additional C atom in a-Ru<sub>80</sub>P<sub>20</sub>, averaged over cells by r2SCAN on a learned potential's geometries (remark: a learned potential made the glass; too high, as those sites weren't relaxed in DFT) -> median energy of its other sites above the most stable 1.53 eV
additional O atom in a-Ti<sub>42</sub>C<sub>17</sub>N<sub>41</sub>, averaged over cells by r2SCAN on a learned potential's geometries (remark: a learned potential made the glass; too high, as those sites weren't relaxed in DFT) -> median energy of its other sites above the most stable 3.83 eV